Compound; System; Theory; Remark; C_Q(¹⁷O) [MHz]; Asymmetry parameter of the nuclear quadrupole interaction
InGaZnO4 (amorphous, quench rate = 270 K/ps); "O atom (bonded to 1 In, 1 Ga and 2 Zn; 3.59 Å from the defect) at an O vacancy (charge +2; the missing O was bonded to 1 In and 2 Ga; nearest metals Ga at 2.1 Å, In at 2.2 Å, Ga at 2.4 Å, Zn at 3.0 Å and Ga at 3.0 Å)"; DFT-r2SCAN; "such values missed their lab check; a learned potential made the glass; includes a lasting rearrangement of the glass"; -2.85; 0.89